Compound, Symmetry, Case, Functional, ΔHf [eV atom⁻¹], measured
Re5Ta6Ti, P4/mmm, -, r²SCAN+rVV10, -0.5, -
Cu3NaSb2, R-3m, -, r2SCAN, -0.2, -
Cu8Al3, C2/m, -, r²SCAN+rVV10, -0.2, -
In2MgTe4, R-3m, -, r²SCAN+rVV10, -0.5, -
CdCa26O27, Fm-3m, -, r²SCAN0, -3.1, -
Be3As2, P42/nmc, no spin, r²SCAN+rVV10, -0.2, -
Ta6CN2, P-31m, -, r2SCAN, -0.9, -
Fe3Zr2Si, P63/mmc, -, r2SCAN, -0.5, -
Mg2Pb, Fm-3m, -, r2SCAN, -0.2, "formation enthalpy -52.72 kJ/mol (antifluorite, 300 K)"
BiMg2O4, Fd-3m, -, r2SCAN, -2.1, -
Te2SeO7, Pmn21, -, r²SCAN+rVV10, -0.9, -
Zn2GaO2N, Cmc21, -, r²SCAN+rVV10, -1.3, -